DFT results

aqueous-phase Si–H bond breaking induced by the OH⁻ ion in the Si native-oxide model cluster Si(OSiH$_3$)(SiH$_3$)$_2$–H, 3 additional explicit H₂O, etchant at 1 mol L⁻¹, associative reaction path by LC-ωPBE-D3(BJ)/SMD//B3LYP-D4 (remark: this method missed its lab check) -> reactant-complex free energy at 25 °C, referenced to the free reactants 37.9 kJ/mol, ΔG$_{IM}$ relative to the sum of the isolated reactants (adduct intermediate, T = 25 °C) 15.0 kJ/mol, ΔG‡ of TS2 measured from the separated reactants at 25 °C (Si–H scission and 2 H transfers) 44.3 kJ/mol, Gibbs free energy of the product complex relative to the separated reactants at 25 °C -85.3 kJ/mol
Si–Si bond-breaking reaction between NH$_3$ and the silicon model molecule SiH$_3$-SiH$_3$ in H2O solution, microsolvated by 3 additional H2O, c(etchant) = 1 mol/L, direct path without an adduct by r2SCAN-D4/SMD//B3LYP-D4 (remark: this method missed its lab check) -> reactant-complex free energy at 25 °C, referenced to the free reactants 30.0 kJ/mol, relative Gibbs energy ΔG of the intermediate (bond cleaved, incoming group bound to the central atom, 25 °C, separated reactants as zero) 132.9 kJ/mol, ΔG(TS2, 2 H transfers) vs. separated reactants at 25 °C 132.9 kJ/mol, Gibbs free energy of the product complex relative to the separated reactants at 25 °C -29.2 kJ/mol
the aqueous cleavage of the Si-C bond of Si(OSiH3)3-CH3 (a cluster model of a low-k organosilicate) by HF, 3 further explicit waters, etchant at 1 mol/L, direct path with no adduct by r2SCAN-D4/SMD//B3LYP-D4 (remark: this method missed its lab check) -> reactant-complex free energy at 25 °C, referenced to the free reactants 33.8 kJ/mol, Gibbs energy of the transition state relative to the separated reactants (Si-F forms, Si-C breaks and 4 H transfers, 25 °C) 158.5 kJ/mol, Gibbs free energy of the product complex relative to the separated reactants at 25 °C -67.7 kJ/mol
HF-induced splitting of SiH$_2$(GeH$_3$)-GeH$_3$ (SiGe model cluster) at its Si–Ge bond under aqueous conditions, 3 additional explicit H₂O, etchant at 1 mol L⁻¹, associative reaction path by r2SCAN-D4/SMD//B3LYP-D4 (remark: this method missed its lab check) -> reactant-complex free energy at 25 °C, referenced to the free reactants 27.6 kJ/mol, Gibbs free energy of the first intermediate (adduct) relative to the separated reactants at 25 °C 73.2 kJ/mol, Gibbs energy of the Si–Ge cleavage transition state (TS2) at 25 °C measured from the reactants at infinite separation 90.7 kJ/mol, Gibbs free energy of the second intermediate (bond cleaved, new group on the central atom) relative to the separated reactants at 25 °C 89.1 kJ/mol, Gibbs free energy of the product complex relative to the separated reactants at 25 °C -23.2 kJ/mol
aqueous reaction in which water, with the aid of HF, breaks the Si-Br bond on post-halogen-etch silicon (modeled as the cluster Si(SiH$_3$)$_3$-Br), 3 additional explicit H₂O, etchant at 1 mol L⁻¹, associative reaction path by PBE0-D3(BJ)/SMD//B3LYP-D4 (remark: this method missed its lab check) -> reactant-complex free energy at 25 °C, referenced to the free reactants 33.6 kJ/mol, ΔG$_{IM}$ relative to the sum of the isolated reactants (adduct intermediate, T = 25 °C) 30.4 kJ/mol, Gibbs free energy of the product complex relative to the separated reactants at 25 °C 12.0 kJ/mol
Si–C bond cleavage by aqueous HF$_2$⁻ in the low-k organosilicate cluster model SiF$_3$-CH$_3$, 4 additional explicit H₂O, etchant at 1 mol L⁻¹, associative reaction path by LC-ωPBE-D3(BJ)/SMD//B3LYP-D4 (remark: this method missed its lab check) -> reactant-complex free energy at 25 °C, referenced to the free reactants 29.0 kJ/mol, relative Gibbs energy of TS1 (Si-F formation, 25 °C, separated reactants taken as zero) 39.7 kJ/mol, Gibbs free energy of the first intermediate (adduct) relative to the separated reactants at 25 °C 7.3 kJ/mol, ΔG$_{TS2}$ (Si-F bond forming + H transfer, T = 25 °C, relative to the free reactants) 36.0 kJ/mol, ΔG of the second intermediate vs. separated reactants (adduct, 25 °C) 30.7 kJ/mol, Gibbs energy of the third transition state relative to the separated reactants (Si-C breaks and 3 H transfers, 25 °C) 116.1 kJ/mol
aqueous cleavage of the Si-Si bond of Si(SiH3)(CH3)(OH)-SiH3 (a cluster model of silicon with carbon) by water, direct pathway with no adduct intermediate, in pure water, 3 extra water molecules treated explicitly by DLPNO-CCSD(T)/CBS//B3LYP-D4 plus ωB97M-V/SMD solvation (remark: this method missed its lab check) -> reactant-complex free energy at 25 °C, referenced to the free reactants 14.9 kJ/mol, Gibbs energy of activation Δ‡G at 25 °C for step 1 (silicon–oxygen bond formation, silicon–silicon bond cleavage and hydrogen transfer) referenced to the separated reactants 120.5 kJ/mol, relative Gibbs energy ΔG of the intermediate (bond cleaved, incoming group bound to the central atom, 25 °C, separated reactants as zero) 94.6 kJ/mol, Gibbs free energy of the product complex relative to the separated reactants at 25 °C -81.9 kJ/mol
HF-induced Si–Si bond scission in the silicon model cluster Si(OH)$_3$–SiH$_3$ in the aqueous phase, 1 further explicit water, etchant at 1 mol/L, associative path by r2SCAN-D4/SMD//B3LYP-D4 (remark: this method missed its lab check) -> reactant-complex free energy at 25 °C, referenced to the free reactants 13.0 kJ/mol, ΔG$_{TS1}$ vs. isolated reactants (Si–F bond making plus 2 H transfers, T = 25 °C) 69.4 kJ/mol, ΔG$_{IM}$ relative to the sum of the isolated reactants (adduct intermediate, T = 25 °C) 15.6 kJ/mol, G$_{rel}$(TS2) for Si-Si scission and H transfer (T = 25 °C, isolated reactants = 0) 92.1 kJ/mol, Gibbs free energy of the product complex relative to the separated reactants at 25 °C -112.3 kJ/mol
aqueous oxidation of the Si-H bond of Si(OSiH3)(SiH3)2-H (a cluster model of silicon's native oxide) by peracetic acid, stepwise oxidative pathway, 1 M etchant, 3 added explicit waters by PBE0-D3(BJ)/SMD//B3LYP-D4 (remark: this method missed its lab check) -> reactant-complex free energy at 25 °C, referenced to the free reactants 25.3 kJ/mol, ΔG$_{TS1}$ vs. isolated reactants (Si–O bond making plus 2 H transfers, T = 25 °C) 63.7 kJ/mol, ΔG$_{IM}$ relative to the sum of the isolated reactants (adduct intermediate, T = 25 °C) 54.0 kJ/mol, ΔG‡ of TS2 for H transfer with O–H formation, Si–H cleavage and O–O cleavage at 25 °C, measured from the separated reactants 92.2 kJ/mol, Gibbs free energy of the product complex relative to the separated reactants at 25 °C -412.3 kJ/mol
hydrolysis of Ga(OH)$_2$(H$_2$O)–OGa(OH)$_2$(H$_2$O) (a cluster mimicking Ga$_2$O$_3$) at the Ga–O bond promoted by NH$_3$(aq), hydrolysis in 1 M etchant with 3 extra explicit solvent waters by ωB97M-V/SMD//B3LYP-D4 (remark: this method missed its lab check; includes the metal's uptake of water; the metal may hold too few waters; forms with a further bridge, which can be much lower, were left out) -> reactant-complex free energy at 25 °C, referenced to the free reactants -25.0 kJ/mol, free energy change from the separate reactants to the Ga-O bond-breaking transition state at 25 °C 6.9 kJ/mol, Gibbs free energy of the product complex relative to the separated reactants at 25 °C -10.4 kJ/mol
reaction in which HF$_2$⁻ cleaves the B–O bond of the borosilicate glass model fragment B(OH)$_2$-OSi(OH)$_3$ in an aqueous medium, 3 additional explicit H₂O, etchant at 1 mol L⁻¹, associative reaction path by PBE0-D3(BJ)/SMD//B3LYP-D4 (remark: this method missed its lab check) -> reactant-complex free energy at 25 °C, referenced to the free reactants -2.3 kJ/mol, first transition-state free energy with respect to infinitely separated reactants (boron–fluorine bond formation and hydrogen transfer, 25 °C) 38.0 kJ/mol, Gibbs free energy of the first intermediate (adduct) relative to the separated reactants at 25 °C 6.5 kJ/mol, ΔG(separated reactants → TS2) at 25 °C (H transfer) 14.1 kJ/mol, ΔG of the second intermediate vs. separated reactants (adduct, 25 °C) 4.9 kJ/mol, Gibbs free energy of TS3 (B-O bond cleavage and H transfer) relative to the separated reactants at 25 °C 35.3 kJ/mol
HF$_2$⁻-induced rupture of the Si–H bond of Si(OH)F$_2$-H in aqueous media, 3 additional explicit H₂O, etchant at 1 mol L⁻¹, associative reaction path by r2SCAN-D4/SMD//B3LYP-D4 (remark: this method missed its lab check) -> reactant-complex free energy at 25 °C, referenced to the free reactants 7.2 kJ/mol, Gibbs free energy of the first intermediate (adduct) relative to the separated reactants at 25 °C -13.5 kJ/mol, ΔG$_{TS2}$ (Si-F bond forming + H transfer, T = 25 °C, relative to the free reactants) 20.4 kJ/mol, ΔG of the second intermediate vs. separated reactants (adduct, 25 °C) 16.2 kJ/mol, Gibbs energy of the third transition state relative to the separated reactants (Si-H breaks and H transfer, 25 °C) 17.0 kJ/mol, Gibbs free energy of the product complex relative to the separated reactants at 25 °C -115.8 kJ/mol
aqueous cleavage of the Si-O bond of Si(C3H7)(OH)2-OSiH3 (a cluster model of a low-k film or a silane's monolayer) by HF, 3 additional explicit H₂O, etchant at 1 mol L⁻¹, associative reaction path by PBE0-D3(BJ)/SMD//B3LYP-D4 (remark: this method missed its lab check) -> reactant-complex free energy at 25 °C, referenced to the free reactants 15.1 kJ/mol, first transition-state free energy with respect to infinitely separated reactants (silicon–fluorine bond formation and hydrogen transfer, 25 °C) 67.2 kJ/mol, Gibbs free energy of the first intermediate (adduct) relative to the separated reactants at 25 °C 60.7 kJ/mol, ΔG of the second intermediate vs. separated reactants (adduct, 25 °C) 51.3 kJ/mol, Gibbs free energy of the product complex relative to the separated reactants at 25 °C 8.2 kJ/mol
the aqueous cleavage of the Si-C bond of Si(OH)3-CH2OH (a cluster model of a low-k film, as made or after a plasma) by acid hydrolysis with H3O⁺, 3 further explicit waters, etchant at 1 mol/L, dissociative path by ωB97M-V/C-PCM//B3LYP-D4 (remark: this method missed its lab check; probably too high, as the hydronium must stay beside the bond) -> reactant-complex free energy at 25 °C, referenced to the free reactants 24.1 kJ/mol, Gibbs energy of the first transition state relative to the separated reactants (Si-C breaks and H transfer, 25 °C) 183.4 kJ/mol, G$_{INT}$ − ΣG(isolated reactants) at 25 °C for the bond-broken intermediate with the vacated site unoccupied 108.5 kJ/mol, Gibbs free energy of the product complex relative to the separated reactants at 25 °C -87.9 kJ/mol
aqueous cleavage of the Si-O bond of SiH-O at a corner of the cage Si4O6, whose other corners bear H (a cluster model of hydrogen silsesquioxane) by acid hydrolysis with H3O⁺, 3 additional explicit H₂O, etchant at 1 mol L⁻¹, associative reaction path by ωB97M-V/SMD//B3LYP-D4 (remark: this method missed its lab check; probably too high, as the hydronium must stay beside the bond) -> reactant-complex free energy at 25 °C, referenced to the free reactants 38.7 kJ/mol, relative Gibbs energy of TS1 (Si-O formation, 25 °C, separated reactants taken as zero) 62.0 kJ/mol, ΔG$_{IM}$ relative to the sum of the isolated reactants (adduct intermediate, T = 25 °C) 58.3 kJ/mol, ΔG(TS2, Si–O cleavage + 2 H transfers) vs. separated reactants at 25 °C 62.6 kJ/mol, Gibbs free energy of the product complex relative to the separated reactants at 25 °C -21.4 kJ/mol
NH$_3$-induced Si–Si bond scission in the silicon model cluster Si(SiH$_3$)F$_2$–SiH$_3$ in the aqueous phase, 3 additional explicit H₂O, etchant at 1 mol L⁻¹, associative reaction path by LC-ωPBE-D3(BJ)/SMD//B3LYP-D4 (remark: this method missed its lab check) -> reactant-complex free energy at 25 °C, referenced to the free reactants 26.7 kJ/mol, Gibbs energy of the first transition state relative to the separated reactants (Si-N forms and Si-O forms, 25 °C) 67.2 kJ/mol, Gibbs free energy of the first intermediate (adduct) relative to the separated reactants at 25 °C 37.1 kJ/mol, ΔG$_{TS2}$ (Si-Si breaking, T = 25 °C, relative to the free reactants) 103.3 kJ/mol, Gibbs free energy of the second intermediate (bond cleaved, new group on the central atom) relative to the separated reactants at 25 °C 96.4 kJ/mol, Gibbs free energy of the product complex relative to the separated reactants at 25 °C -97.4 kJ/mol
aqueous cleavage of the P-O bond of PO(OH)2-OSi(OH)3 (a cluster model of phosphosilicate glass) by HF with H3O⁺, associative route in 1 M pre-associated etchant with 3 extra explicit solvent waters by ωB97M-V/SMD//B3LYP-D4 (remark: this method missed its lab check) -> reactant-complex free energy at 25 °C, referenced to the free reactants 5.4 kJ/mol, first transition-state free energy with respect to infinitely separated reactants (phosphorus–fluorine bond formation and hydrogen transfer, 25 °C) 75.8 kJ/mol, Gibbs free energy of the first intermediate (adduct) relative to the separated reactants at 25 °C 49.0 kJ/mol, ΔG(separated reactants → TS2) at 25 °C (H transfer) 81.9 kJ/mol, ΔG of the second intermediate vs. separated reactants (adduct, 25 °C) 80.5 kJ/mol, Gibbs free energy of TS3 (P-O bond cleavage and H transfer) relative to the separated reactants at 25 °C 93.6 kJ/mol
Ge–Ge bond scission in the Ge model cluster Ge(OH)$_3$–GeH$_3$ by F⁻(aq), 3 additional explicit H₂O, etchant at 1 mol L⁻¹, associative reaction path by PBE0-D3(BJ)/SMD//B3LYP-D4 (remark: this method missed its lab check) -> reactant-complex free energy at 25 °C, referenced to the free reactants 24.1 kJ/mol, Gibbs free energy of the first intermediate (adduct) relative to the separated reactants at 25 °C 40.3 kJ/mol, ΔG$_{TS2}$ (Ge-Ge breaking, T = 25 °C, relative to the free reactants) 123.8 kJ/mol, Gibbs free energy of the second intermediate (bond cleaved, new group on the central atom) relative to the separated reactants at 25 °C 115.8 kJ/mol, Gibbs free energy of TS3 (H transfer) relative to the separated reactants at 25 °C 124.5 kJ/mol, Gibbs free energy of the product complex relative to the separated reactants at 25 °C 31.7 kJ/mol
F⁻-induced Si–N bond scission in Si(NH2)3-NHSi(OH)3 (a cluster representing silicon nitride) in water, microsolvated by 3 extra waters, 1 mol/L etchant, associative route by ωB97M-V/SMD//B3LYP-D4 (remark: this method missed its lab check) -> reactant-complex free energy at 25 °C, referenced to the free reactants 21.1 kJ/mol, relative Gibbs energy of TS1 (Si-F formation, 25 °C, separated reactants taken as zero) 50.0 kJ/mol, Gibbs free energy of the first intermediate (adduct) relative to the separated reactants at 25 °C 41.5 kJ/mol, ΔG of the second intermediate vs. separated reactants (adduct, 25 °C) 7.2 kJ/mol, Gibbs free energy of TS3 (H transfer) relative to the separated reactants at 25 °C 47.9 kJ/mol, G(INT3, adduct) − G(separated reactants) at 25 °C 34.8 kJ/mol
the aqueous cleavage of the Ge-Ge bond of GeH2(GeH3)-GeH3 (a cluster model of germanium) by water (helped by H3PO4), 3 further explicit waters, etchant at 1 mol/L, direct path with no adduct by r2SCAN-D4/SMD//B3LYP-D4 (remark: this method missed its lab check) -> reactant-complex free energy at 25 °C, referenced to the free reactants 25.3 kJ/mol, Gibbs free energy of the first transition state (Ge-O bond formation and Ge-Ge bond cleavage) relative to the separated reactants at 25 °C 177.0 kJ/mol, relative Gibbs energy ΔG of the intermediate (bond cleaved, incoming group bound to the central atom, 25 °C, separated reactants as zero) 154.7 kJ/mol, Gibbs free energy of the product complex relative to the separated reactants at 25 °C 47.9 kJ/mol
cleavage of the Ge–H bond in the SiGe cluster model Ge(SiH$_3$)$_2$F–H by HF in aqueous solution, 3 additional explicit H₂O, etchant at 1 mol L⁻¹, associative reaction path by ωB97M-V/C-PCM//B3LYP-D4 (remark: this method missed its lab check) -> reactant-complex free energy at 25 °C, referenced to the free reactants 25.6 kJ/mol, ΔG$_{IM}$ relative to the sum of the isolated reactants (adduct intermediate, T = 25 °C) 52.6 kJ/mol, ΔG(TS2, Ge–H cleavage + H transfer) vs. separated reactants at 25 °C 129.7 kJ/mol, Gibbs free energy of the product complex relative to the separated reactants at 25 °C -3.8 kJ/mol
the aqueous cleavage of the Si-O bond of Si(OH)3-OGe(OH)3 (a cluster model of SiGe's oxide) by OH⁻, 3 further explicit waters, etchant at 1 mol/L, associative path by ωB97M-V/C-PCM//B3LYP-D4 (remark: this method missed its lab check) -> reactant-complex free energy at 25 °C, referenced to the free reactants -32.8 kJ/mol, first transition-state free energy with respect to infinitely separated reactants (silicon–oxygen bond formation and hydrogen transfer, 25 °C) 18.0 kJ/mol, ΔG$_{IM}$ relative to the sum of the isolated reactants (adduct intermediate, T = 25 °C) -15.8 kJ/mol, Gibbs energy of the Si–O cleavage transition state (TS2) at 25 °C measured from the reactants at infinite separation 11.8 kJ/mol, Gibbs free energy of the product complex relative to the separated reactants at 25 °C -24.5 kJ/mol
hydrolytic cleavage of the Si-Si bond of SiH$_2$(OH)-SiH$_2$OH in liquid water (cluster model for Si), +3 explicit H2O, pure H2O, associative by r2SCAN-D4/SMD//B3LYP-D4 (remark: this method missed its lab check) -> reactant-complex free energy at 25 °C, referenced to the free reactants 0.6 kJ/mol, Gibbs free energy of the first intermediate (adduct) relative to the separated reactants at 25 °C 81.0 kJ/mol, ΔG$_{TS2}$ (Si-Si breaking, T = 25 °C, relative to the free reactants) 104.5 kJ/mol, Gibbs free energy of the second intermediate (bond cleaved, new group on the central atom) relative to the separated reactants at 25 °C 71.4 kJ/mol, Gibbs free energy of TS3 (3 H transfers) relative to the separated reactants at 25 °C 58.6 kJ/mol, Gibbs free energy of the product complex relative to the separated reactants at 25 °C -104.8 kJ/mol
Si-O acid hydrolysis of Si(OSiH$_3$)$_2$(NH$_2$)-OSiH$_3$ (SiON cluster model) by H$_3$O⁺(aq), 3 additional explicit H₂O, etchant at 1 mol L⁻¹, associative reaction path by ωB97M-V/SMD//B3LYP-D4 (remark: this method missed its lab check) -> reactant-complex free energy at 25 °C, referenced to the free reactants 7.0 kJ/mol, relative Gibbs energy of TS1 (Si-O formation, 25 °C, separated reactants taken as zero) 16.5 kJ/mol, Gibbs free energy of the first intermediate (adduct) relative to the separated reactants at 25 °C 4.7 kJ/mol, ΔG(separated reactants → TS2) at 25 °C (H transfer) 15.6 kJ/mol, ΔG of the second intermediate vs. separated reactants (adduct, 25 °C) 13.2 kJ/mol, G(INT3, adduct) − G(separated reactants) at 25 °C 20.1 kJ/mol